Ba3MoO6 (space group R-3) by PET-MAD-S 1.6+D3(BJ) (machine-learned potential) -> second-order elastic constant C44 18.44 GPa, polycrystalline Poisson's ratio ν (Hill average) 0.382, longitudinal acoustic velocity (polycrystalline average) 4.743 km/s, vt (polycrystal) 2.072 km/s, Debye temperature (elastic) 265.1 K
LaSiZn3 (space group I4mm) by MACE-MPA-0 (machine-learned potential) -> second-order elastic constant C44 59.41 GPa, polycrystalline Poisson's ratio ν (Hill average) 0.247, longitudinal acoustic velocity (polycrystalline average) 4.656 km/s, vt (polycrystal) 2.697 km/s, Debye temperature (elastic) 332.7 K
CF2Sc2 MXene (space group P-3m1) by HSE06 -> second-order elastic constant C44 20.34 GPa, polycrystalline Poisson's ratio ν (Hill average) 0.171, longitudinal acoustic velocity (polycrystalline average) 5.357 km/s, vt (polycrystal) 3.374 km/s, Debye temperature (elastic) 466.6 K
H2PdRb2 (space group I4/mmm) by HSE06 -> second-order elastic constant C44 5.03 GPa, polycrystalline Poisson's ratio ν (Hill average) 0.275, longitudinal acoustic velocity (polycrystalline average) 2.616 km/s, vt (polycrystal) 1.458 km/s, Debye temperature (elastic) 166.9 K
CoV8 (space group I4/mmm) by MACE-MPA-0 (machine-learned potential) -> second-order elastic constant C44 43.72 GPa, polycrystalline Poisson's ratio ν (Hill average) 0.376, longitudinal acoustic velocity (polycrystalline average) 6.378 km/s, vt (polycrystal) 2.842 km/s, Debye temperature (elastic) 405.9 K
RhPtNi2 (space group P4mm) by PET-OMat-S (machine-learned potential) -> second-order elastic constant C44 130.0 GPa, polycrystalline Poisson's ratio ν (Hill average) 0.310, longitudinal acoustic velocity (polycrystalline average) 5.003 km/s, vt (polycrystal) 2.627 km/s, Debye temperature (elastic) 372.8 K
Pt4Au5 (space group I4/mmm) by SevenNet-l3i5 (machine-learned potential) -> second-order elastic constant C44 44.50 GPa, polycrystalline Poisson's ratio ν (Hill average) 0.433, longitudinal acoustic velocity (polycrystalline average) 3.320 km/s, vt (polycrystal) 1.141 km/s, Debye temperature (elastic) 150.1 K
Nb2TiZn6 (space group P6/mmm) by PET-OMat-S (machine-learned potential) -> second-order elastic constant C44 71.50 GPa, polycrystalline Poisson's ratio ν (Hill average) 0.257, longitudinal acoustic velocity (polycrystalline average) 5.316 km/s, vt (polycrystal) 3.039 km/s, Debye temperature (elastic) 402.2 K
LaO3Y (space group P-6m2) by PBEsol -> second-order elastic constant C44 29.70 GPa, polycrystalline Poisson's ratio ν (Hill average) 0.343, longitudinal acoustic velocity (polycrystalline average) 5.879 km/s, vt (polycrystal) 2.874 km/s, Debye temperature (elastic) 352.8 K
Co7Ta6 μ phase by MACE-MPA-0 (machine-learned potential) -> second-order elastic constant C44 66.41 GPa, polycrystalline Poisson's ratio ν (Hill average) 0.344, longitudinal acoustic velocity (polycrystalline average) 4.830 km/s, vt (polycrystal) 2.356 km/s, Debye temperature (elastic) 328.7 K
HfZrSn (space group P4/nmm) by MACE-MPA-0 (machine-learned potential) -> second-order elastic constant C44 34.16 GPa, polycrystalline Poisson's ratio ν (Hill average) 0.352
Zr2V3Ir (space group R-3m) by PET-MAD-S 1.6 (machine-learned potential) -> second-order elastic constant C44 66.00 GPa, polycrystalline Poisson's ratio ν (Hill average) 0.321
BiCaI6K (space group P312) by PET-OMAD-S (machine-learned potential) -> second-order elastic constant C44 4.27 GPa, polycrystalline Poisson's ratio ν (Hill average) 0.310, longitudinal acoustic velocity (polycrystalline average) 1.888 km/s, vt (polycrystal) 0.992 km/s, Debye temperature (elastic) 92.85 K
Zr5RhZn4 (space group P4/mmm) by PET-OMat-S (machine-learned potential) -> second-order elastic constant C44 38.92 GPa, polycrystalline Poisson's ratio ν (Hill average) 0.366, longitudinal acoustic velocity (polycrystalline average) 4.595 km/s, vt (polycrystal) 2.110 km/s, Debye temperature (elastic) 267.7 K
Cu4MnSc5 (space group P4/mmm) by r2SCAN (remark: doubtful) -> second-order elastic constant C44 49.72 GPa, polycrystalline Poisson's ratio ν (Hill average) 0.295, longitudinal acoustic velocity (polycrystalline average) 5.204 km/s, vt (polycrystal) 2.804 km/s, Debye temperature (elastic) 359.8 K
CoNiSi3Ta (space group R3m) by MACE-MPA-0 (machine-learned potential) -> second-order elastic constant C44 54.94 GPa, polycrystalline Poisson's ratio ν (Hill average) 0.358, longitudinal acoustic velocity (polycrystalline average) 5.811 km/s, vt (polycrystal) 2.733 km/s, Debye temperature (elastic) 377.5 K
Ca3Ag2Zn (space group P4/mmm) by MACE-MPA-0 (machine-learned potential) -> second-order elastic constant C44 21.53 GPa, polycrystalline Poisson's ratio ν (Hill average) 0.248, longitudinal acoustic velocity (polycrystalline average) 3.612 km/s, vt (polycrystal) 2.090 km/s, Debye temperature (elastic) 234.4 K
Al3Ti2 (space group I4/mmm) by EAM (force field) (remark: doubtful: it relaxed to a cell whose proportions differ from the given one's by over 8%) -> second-order elastic constant C44 78.24 GPa, polycrystalline Poisson's ratio ν (Hill average) 0.315
CaPd2GaGe (space group P4/nmm) by PET-OMAD-S (machine-learned potential) -> second-order elastic constant C44 28.85 GPa, polycrystalline Poisson's ratio ν (Hill average) 0.409, longitudinal acoustic velocity (polycrystalline average) 3.998 km/s, vt (polycrystal) 1.571 km/s, Debye temperature (elastic) 200.9 K
NiO6SrTe (space group P312) by SevenNet-0 (machine-learned potential) -> second-order elastic constant C44 31.47 GPa, polycrystalline Poisson's ratio ν (Hill average) 0.329, longitudinal acoustic velocity (polycrystalline average) 5.132 km/s, vt (polycrystal) 2.591 km/s, Debye temperature (elastic) 361.4 K
Al2As5BIn2 (space group R3m) by MACE-MPA-0 (machine-learned potential) -> second-order elastic constant C44 20.61 GPa, polycrystalline Poisson's ratio ν (Hill average) 0.333, empirically estimated Vickers hardness 3.686 GPa, longitudinal acoustic velocity (polycrystalline average) 4.588 km/s, vt (polycrystal) 2.296 km/s, Debye temperature (elastic) 265.9 K
PdSi2Ti2 (space group P4/mbm) by PET-OMAD-S (machine-learned potential) -> second-order elastic constant C44 112.3 GPa, polycrystalline Poisson's ratio ν (Hill average) 0.248, longitudinal acoustic velocity (polycrystalline average) 6.847 km/s, vt (polycrystal) 3.964 km/s, Debye temperature (elastic) 537.4 K
Ni2Ta5Ti (space group P-4m2) by PET-OMat-S (machine-learned potential) -> second-order elastic constant C44 59.06 GPa, maximum phonon frequency at Γ (simulation cell) 316.7 cm-1, polycrystalline Poisson's ratio ν (Hill average) 0.309, longitudinal acoustic velocity (polycrystalline average) 4.541 km/s, vt (polycrystal) 2.385 km/s, Debye temperature (elastic) 313.8 K
Hf5Si4 (space group P6_3/mcm) by SevenNet-0 (machine-learned potential) -> second-order elastic constant C44 45.51 GPa, polycrystalline Poisson's ratio ν (Hill average) 0.325